r2SCAN run on cubic TiFe22B6 (Fm-3m) finished: mean Ti Bader volume = 9.2 Å^3, mean Fe Bader volume = 11.0 Å^3, mean B Bader volume = 8.9 Å^3